First-principles data

Sr3Al2Ge3 (Cmcm) by DFT (r2SCAN) → V/N 25.8 A^3/atom